Computed values

r²SCAN+rVV10 with HSE06 band edges run on MnPt(110)/Nd2O2Te(102) Schottky contact (remark: this method failed a lab check: a barrier's change between two metals on one substrate; 4f levels left out) finished: electron barrier = 1.47 eV, hole barrier = 0.70 eV
r²SCAN+rVV10 run on Cmcm ZrSi2(001) on P63/mmc Pr(0001) finished: work of separation = 2.53 J/m², shortest distance across = 2.87 Å, contact potential = 1.09 eV
r²SCAN+rVV10 run on F-43m ZnS(110) on I-42d CuAlSe2(110) finished: work of separation = 1.24 J/m², shortest distance across = 2.25 Å, interface dipole = -0.27 eV
r²SCAN+rVV10 with HSE06 band edges run on CuBr(110)/AlInAs2(112) [zincblende (110)] interface, fit 2 (remark: this method missed its lab check) finished: valence offset (film less substrate) = -0.50 eV, conduction offset (film less substrate) = 0.29 eV
r²SCAN+rVV10 with HSE06 band edges run on NbP(001)/ferroelectric orthorhombic HfO2(100) Schottky contact (remark: this method failed a lab check: a barrier's change between two metals on one substrate) finished: electron barrier = 1.81 eV, hole barrier = 4.23 eV
r²SCAN+rVV10 run on CuAu(101) on ZrO2(001) (tetragonal zirconia structure) finished: spacing = 2.08 Å
r²SCAN+rVV10 run on F-43m CdTe(110) on F-43m CdS(110) finished: work of separation = 0.29 J/m², shortest distance across = 2.56 Å, interface dipole = -0.34 eV
r²SCAN+rVV10 run on CoGe2(110)/CrN(100) stack finished: shortest distance across = 1.85 Å, interface dipole = 0.57 eV